ωB97M-V/SMD//B3LYP-D4 run on Si–O bond cleavage in Si(OH)F₂-OSi(OH)₃ (SiO₂ cluster model) by OH⁻ and N(CH₃)₄⁺ in aqueous solution, 3 further explicit waters, etchant at 1 mol/L, its parts already together, associative path (remark: this method missed its lab check) finished: electronic energy of the product complex relative to the isolated reactants = -121.6 kJ mol⁻¹
ωB97M-V/SMD//B3LYP-D4 run on the aqueous cleavage of the Y-O bond of Y(OH)2(H2O)-OSi(OH)3 (a cluster model of a silicate of Y) by H3PO4, 3 further explicit waters, etchant at 1 mol/L, a path on which the metal first binds the new group (remark: this method missed its lab check; includes the metal's uptake of water; the metal may hold too few waters; forms with a further bridge, which can be much lower, were left out) finished: electronic energy of the product complex relative to the isolated reactants = -207.9 kJ mol⁻¹
ωB97M-V/SMD//B3LYP-D4 run on aqueous cleavage of the Si-O bond of Si(OH)₃-OCH₃ (a cluster model of deposited SiO₂) by H₃PO₄, 3 further explicit waters, etchant at 1 mol/L, associative path (remark: this method missed its lab check) finished: electronic energy of the product complex relative to the isolated reactants = -58.9 kJ mol⁻¹